Simulation summary

Calculations on Ag at the Σ9 symmetric tilt boundary with GB plane (221) and tilt axis [1-10] in bcc Mo (most stable site, solute coverage of 1 atom per 0.89 nm²) with DFT-r2SCAN yield a shortest Ag-Mo distance from the solute of 2.59 Å, a Bader charge of the Ag solute of -0.77 e and a Voronoi volume of the Ag solute of 16.9 Å³.